Simulation summary

- HfO₂(100) (P4₂/nmc) with a Ni₃Sn₄(001) (C2/m) overlayer: r²SCAN+rVV10 (remark: this method failed a lab check: work of separation) interface separation energy 0.93 J/m^2